First-principles data

According to optB88-vdW//rev-vdW-DF2, SiCl₄(ads) on Mo₃Si(110) (Si-term., 3.0 CO/nm² preadsorbed) (periodic surface cell of 1.35 square nanometres) (remark: the same calculation in rev-vdW-DF2 missed its lab check on clean surfaces) has a ΔE_ads (negative for stable adsorption) of -0.60 eV and an adsorption energy relative to that on the clean surface (positive = destabilized) of -0.06 eV.
According to r2SCAN+rVV10//rev-vdW-DF2, Rh(hfac)(CO)2 adsorbed on Rh(111) precovered with 5.7 CO per nm² (1.57 nm² cell, hfac: hexafluoroacetylacetonate) (remark: the same calculation in rev-vdW-DF2 missed its lab check on clean surfaces; the slab's lower magnetic state isn't used) has a ΔE_ads (negative for stable adsorption) of -3.52 eV and an adsorption energy relative to that on the clean surface (positive = destabilized) of 0.74 eV.
At the optB88-vdW//rev-vdW-DF2 level, HCOOH adsorbed on Ir(100) (remark: the same calculation in rev-vdW-DF2 missed its lab check) shows a ΔE_ads (negative for stable adsorption) of -0.87 eV and a reaction energy to form it from the gases H₂O, CH₄ and H₂ of 1.04 eV.
At the RPBE-D3//r2SCAN+rVV10 level, SiMe3Cl adsorbed on Si(111), with one OH on each top Si atom (adsorbed as the whole molecule, 0.87 per square nanometre) (remark: not checked against measurements; an idealized termination) shows a binding energy to the surface (negative if bound) of -0.41 eV.
According to rev-vdW-DF2, N₂ adsorbed on the clean Pt(111) surface (adsorbed as the whole molecule, 0.94 per square nanometre) (remark: the same calculation in r2SCAN+rVV10 missed its lab check) has a binding energy to the surface (negative if bound) of -0.28 eV.
According to RPBE//rev-vdW-DF2, Al(C₂H₅)₃ on Al/Ni-terminated NiAl(110) with preadsorbed acac (2.4 nm⁻²) (1.64 nm² cell, acac: acetylacetonate) (remark: the same calculation in rev-vdW-DF2 missed its lab check on clean surfaces) has a ΔE_ads (negative for stable adsorption) of 2.69 eV.
According to ωB97M-V//r2SCAN+rVV10, MoO₂Cl₂ on GaN(10-10) (F on every top Ga, H on every top N, one each) (adsorbed as the whole molecule, 1.01 per square nanometre) (remark: not checked against measurements; at best metastable, as a reacted form is lower in r2SCAN+rVV10) has a binding energy to the surface (negative if bound) of -1.20 eV.
At the RPBE-D3//r2SCAN+rVV10 level, O3 adsorbed on diamond(111), with one H on each top C atom (coverage 1.14 per nm², intact) (remark: not checked against measurements; the gap nearly closes, so it's sensitive to the cell and method) shows a binding energy to the surface (negative if bound) of -0.60 eV.
At the r2SCAN+rVV10 level, fluorinated wz-ZnO(10-10) (11.9 F/nm²) with adsorbed CO₂ (adsorbed as the whole molecule, 0.75 per square nanometre) (remark: not checked against measurements; the surface is metastable, as it has a lower form) shows a binding energy to the surface (negative if bound) of -0.39 eV.
At the r2SCAN+rVV10//rev-vdW-DF2 level, Ni(CH₂CHCH₂)₂(ads) on NiSi₂(111) (Si-term., 5.2 CH₂CHCH₂/nm² preadsorbed) (periodic surface cell of 1.15 square nanometres) (remark: the same calculation in rev-vdW-DF2 missed its lab check on clean surfaces; the surface itself rearranges; it may split as it lands; the layer has a lower arrangement that the search missed; the search may have missed a lower arrangement of the layer) shows a ΔE_ads (negative for stable adsorption) of -0.63 eV.
At the r2SCAN+rVV10 level, O₂ adsorbed on a clean 4H-SiC (11-20) slab (adsorbed as the whole molecule, 0.93 per square nanometre) (remark: this method missed its lab check) shows a binding energy to the surface (negative if bound) of -2.67 eV.
According to rev-vdW-DF2, HCl at Ni-terminated Ni₂Si(100) (δ phase, b < a < c axis convention) precovered by 5.7 Cl per nm² (periodic surface cell of 1.05 square nanometres) (remark: this method missed its lab check on clean surfaces; an adsorbed state may be short-lived) has a ΔE_ads (negative for stable adsorption) of -0.75 eV.